PBEsol predicts that InGa6P3As4 (space group No. 160) has a formation energy of -0.31 eV/atom.
r2SCAN predicts that HgCdSTe (space group R3m) (+1% biaxial strain in the (0001) plane) has an energy relative to the unstrained cell of 1.211 meV/atom and a mean in-plane stress, positive in tension of 0.727 GPa.
r2SCAN gives CaCu2Se2 (space group No. 164) a volume of 19.5 Å³/atom.
MACE-MPA-0 (machine-learned potential) gives ordered Zn0.5Cd0.5S0.75Se0.25 (space group No. 123) a volume of 19.6 Å³/atom.
SevenNet-l3i5 (machine-learned potential) predicts that Mg6S2SeTe3 (space group No. 156) has an elastic constant C44 of 14.44 GPa, a Poisson's ratio (Hill average) of 0.319, a longitudinal speed of sound in a polycrystal of 4.380 km/s, a transverse speed of sound in a polycrystal of 2.257 km/s and an elastic Debye temperature of 244.5 K.
r2SCAN predicts that Nb3CrN4 (space group R-3m) (on the lattice of Hf3CrN4) (remark: doubtful) has a density of states within about 0.2 eV of the Fermi level of 0.438 states/eV per atom and a largest spin moment on one atom of 2.877 μB.
r2SCAN gives La3FeGaS7 (space group No. 173) (FM) (remark: doubtful: it includes the strain energy of another functional's geometry) a formation energy of -1.78 eV/atom.
rVV10 predicts that Pb2H2Cl4 (space group No. 14) has a mean electron effective mass of 0.79 m_e.